{"formula": "solid Gd(C2H12B2N)3(thf) (C2H12B2N has SMILES [BH3-][N+]([BH3-])(C)C)", "case": "molecular crystal, space group Pca21, 8 formula units per primitive cell, an ordered model of a disordered crystal", "xc": "rev-vdW-DF2", "mean Gd-O bond length [Å]": 2.460, "mean Gd-B bond length [Å]": 2.803, "smallest intermolecular H–H separation [Å]": 1.91, "intermolecular d_min(C···H) [Å]": 2.72, "intermolecular d_min(B···H) [Å]": 2.89}